DFT results

[DFT-HSE06] 4H-SiC [P63mc], manganese dopant on a silicon site, lowest-energy structure taken separately for each charge (remark: not checked against measurements): relaxation volume ΔV_rel of the +1 charge state, Fermi energy at the valence band edge = 1.3 Å^3, relaxation volume ΔV_rel of the +1 charge state, Fermi energy at the conduction band edge = 1.7 Å^3, strain derivative of the defect formation energy, dE_f/dε, for biaxial tension in the (001) plane, q = +1, E_F at the VBM = -70 meV/%, strain sensitivity of the charged-state formation energy at the VBM, q = +1, uniaxial tensile stress along [100], signed per unit tensile strain = -28 meV/%
[DFT-HSE06] HfZrO4 [Pc], tungsten dopant on a hafnium site, spin state with total moment 0 μB for defect charge +2 and 1 μB for defect charge +1 (remark: the host also self-traps holes; such energies were too low in their lab check): E_em^vert (h⁺ capture, initial q = +1) = 2.10 eV, optical ionization energy (vertical) for hole detrapping from charge +2 = 4.03 eV
[PBE0-D3(BJ)//ωB97X-D3(BJ)] the gas-phase dissociative ionization e⁻ + C5F10O → i-C3F7 + CF3CO⁺ + 2 e⁻, parent molecule: perfluoro(3-methyl-2-butanone): E_th (thermochemical, 0 K) = 11.80 eV
[PBE0-D3(BJ)/SMD//B3LYP-D4] HF attack on a Si(NH2)3-NHCH3 cluster representing SiCN with Si–N bond rupture in aqueous medium, 3 additional explicit water molecules, 1 M etchant, associative mechanism (remark: this method missed its lab check; the change with temperature is unreliable; ωB97M-V's Si-N barriers are far below those from measured etch rates): log10 k (Eyring, per bond, k in s⁻¹, 80 °C, 1 M etchant) = 9.0
[r²SCAN ΔSCF on r²SCAN+rVV10 geometries] uncovered (111) face of copper, surface Cu atom (bonded to 9 Cu, and to O of the adsorbate; 0.1 Å above the adsorbate-free surface's top heavy atom; one of 3 alike) beside reacted N2O (split into N2 (on Cu) and O (on Cu)), coverage = 1.14/nm2 (remark: other products may be lower): Cu 2p3/2 BE (vs. E_F, one-point calibration to experiment) = 932.42 eV, ΔBE(Cu 2p3/2) vs. the substrate peak = -0.38 eV, Cu 2p3/2 CLS in the initial-state approximation, relative to the substrate peak = -0.15 eV, ΔBE_final(Cu 2p3/2) vs. substrate peak = -0.23 eV
[rev-vdW-DF2] Cl substituting for one Sc atom at a depth of 2.6 Å in Sc-terminated ScSi(010), axes c < a < b, Cl relaxes off the site (remark: this method missed its lab check on pure metals; run without spin, though it may be magnetic; a whole plane shifted sideways, so it may depend on the slab's size): Cl_Sc defect formation energy with chemical potentials fixed by gas-phase HCl minus ½ H2 for Cl and the elemental solid for Sc = 3.56 eV
[r²SCAN on HSE06 geometries] beta-Ga2O3 [C2/m], interstitial nitrogen, charge +2, spin 1/2, about C1 symmetry, nucleus: O with 1 N at 1.30 Å and 2 Ga at 1.99 to 2.17 Å, 1.3 Å from the atom with the most spin: e²qQ/h for ¹⁷O = -11.8 MHz, Voronoi atomic spin population ρ = 0.142 electrons
[scalar-relativistic ωB97M-V] an isolated pair of neutral H and Cd atoms, lowest electronic state found, relative to the separate atoms (remark: not checked against measurements): energy relative to the separated atoms at R = 0.05 Å = 9011.5 eV, energy relative to the separated atoms at R = 0.07 Å = 5628.6 eV, energy relative to the separated atoms at R = 0.1 Å = 3274.3 eV, energy relative to the separated atoms at R = 0.125 Å = 2262.1 eV, energy relative to the separated atoms at R = 0.15 Å = 1643.7 eV, energy relative to the separated atoms at R = 0.2 Å = 971.8 eV
[optB88-vdW//rev-vdW-DF2] Al(CH3)2_ads + MoOCl4_ads → Al(CH3)2Cl_ads + MoOCl3_ads over Mo(110) (remark: this method puts whole depositions too far uphill): ΔE of reaction with adsorbates at infinite separation = -0.65 eV
[r²SCAN + transition-state theory with r²SCAN vibrations] TiSi2 [Cmcm], V_Ti-V_Si divacancy (remark: this method missed its lab check on diffusion in compounds; a lower path may exist): base-10 logarithm of the a-axis defect diffusivity in cm²/s at 300 °C = -20.8
[r²SCAN+rVV10] tetragonal ZrO2:Lu,Nb (P42/nmc, 3.12% Lu and 3.12% Nb relative to all cations), unstressed, disorder represented by a single Zr30LuNbO64 quasirandom cell: effective number of nearest neighbors of O = 3.3, mean bond length of oxygen atoms = 2.149 angstrom
[binary-encounter-Bethe (BEB) theory on Hartree-Fock orbitals with an ωB97M-V threshold] gaseous Se2, name: diselenium (remark: not checked against measurements): total ionization cross section at an incident electron energy of 70 eV = 8.45 Å², total ionization cross section at an incident electron energy of 100 eV = 7.70 Å², total ionization cross section at an incident electron energy of 200 eV = 5.58 Å², total ionization cross section at an incident electron energy of 500 eV = 3.05 Å², total ionization cross section at an incident electron energy of 1000 eV = 1.79 Å²